Calculated properties

With rev-vdW-DF2 with HSE06 band edges, we obtain for a $\mathrm{Fe_{i}}$ center in rutile magnesium fluoride (Δμ$_{i}$ = 0 for all elements, relative to the elemental phases) (remark: a lower state may be missing; an unsure finite-size correction; not checked against measurements) a formation energy with Fermi level in mid gap of 3.91 eV and a most stable charge with Fermi level in mid gap of 2 e.
Calculations on a $\mathrm{Ti_{i}}$ center in 2H-molybdenum ditelluride [P6$_{3}$/mmc] (Δμ$_{i}$ = 0 for all elements, relative to the elemental phases) with r²SCAN+rVV10 with HSE06 band edges (remark: a lower state may be missing; not checked against measurements) yield a formation energy with Fermi level in mid gap of 0.64 eV and a most stable charge with Fermi level in mid gap of 0.00 e.
With rev-vdW-DF2 with HSE06 band edges, we obtain for a $\mathrm{Sb_{Zn}}$ center in magnesium zinc selenide MgZn$_{7}$Se$_{8}$ [F$\bar{4}$3m] (chemically ordered alloy, 4b position with a first shell of 4 Se at a mean radius of 2.47 Å, each μ fixed at its elemental-phase value) (remark: not checked against measurements) a formation energy with Fermi level in mid gap of 2.35 eV and a most stable charge with Fermi level in mid gap of 1 e.
With DFT-HSE06, we obtain for a $\mathrm{Nb_{Zn}}$ center in Zn$_{4}$SeS$_{3}$ [P$\bar{4}$3m] (ordered alloy, chemical potentials referenced to the elemental phases) (remark: a hybrid suits this metal reservoir poorly; not checked against measurements) a formation energy with Fermi level in mid gap of 1.40 eV, a most stable charge with Fermi level in mid gap of 1 e, a formation energy with Fermi level at valence band top (charge +3) of -0.96 eV, a formation energy with Fermi level at valence band top (charge +2) of -0.79 eV, a formation energy with Fermi level at valence band top (charge +1) of -0.12 eV and a formation energy with Fermi level at valence band top (charge 0) of 2.39 eV.
Calculations on a $\mathrm{Er_{Ga}}$ center in luzonite Ga$_{3}$AlAs$_{4}$ (ordered alloy, chemical potentials referenced to the elemental phases) with rev-vdW-DF2 with HSE06 band edges (remark: the guest's 4f shell is frozen; not checked against measurements) yield a formation energy with Fermi level in mid gap of -0.10 eV and a most stable charge with Fermi level in mid gap of 0.00 e.
Calculations on a $\mathrm{Sr_{Hf}}$ center in zircon-type hafnium silicate (Δμ$_{i}$ = 0 for all elements, relative to the elemental phases) with r²SCAN with HSE06 band edges (remark: not checked against measurements) yield a formation energy with Fermi level in mid gap of 4.23 eV and a most stable charge with Fermi level in mid gap of -2 e.
Calculations on a $\mathrm{Bi_{Se}}$ center in α-germanium selenide [Pnma] (Δμ$_{i}$ = 0 for all elements, relative to the elemental phases) with rev-vdW-DF2 with HSE06 band edges (remark: not checked against measurements) yield a formation energy with Fermi level in mid gap of 1.61 eV and a most stable charge with Fermi level in mid gap of -1 e.
With DFT-HSE06, we obtain for Sr on Ca's site in CaF2 [Fm-3m] (with the pure elements as reservoirs) (remark: not checked against measurements) a formation energy with Fermi level in mid gap of 0.23 eV, a most stable charge with Fermi level in mid gap of 0.00 e and a formation energy with Fermi level at valence band top (charge 0) of 0.23 eV.